Computed values

With DFT-r2SCAN, we obtain for Ba2InZrO6 (Fm-3m) an average partial charge on barium by Bader partitioning of 1.59 e, an average partial charge on indium by Bader partitioning of 1.98 e, an average partial charge on zirconium by Bader partitioning of 2.62 e and an average partial charge on oxygen by Bader partitioning of -1.30 e.

Calculations on ZrRhAu₂ (P4/nmm, #129) with DFT-r2SCAN yield an average partial charge on zirconium by Bader partitioning of 1.79 e, an average partial charge on rhodium by Bader partitioning of -0.66 e and an average partial charge on gold by Bader partitioning of -0.57 e.

With r2SCAN+U, we obtain for K2PuI4Cl2 (C2/m) an average partial charge on potassium by Bader partitioning of 0.89 e, an average partial charge on plutonium by Bader partitioning of 2.00 e, an average partial charge on iodine by Bader partitioning of -0.60 e and an average partial charge on chlorine by Bader partitioning of -0.69 e.

With DFT-r2SCAN, we obtain for Ag₃GaAl₂ (Pmmn, #59) an average partial charge on silver by Bader partitioning of -0.54 e, an average partial charge on gallium by Bader partitioning of -0.11 e and an average partial charge on aluminum by Bader partitioning of 0.86 e.